According to HSE, Li2Se3Ti (space group Imm2, no. 44) has a theoretical E_g^dir of 2.714 eV. According to r²SCAN, Pb2HgSn2S5 (space group R-3m) has a theoretical E_g^dir of 0.503 eV.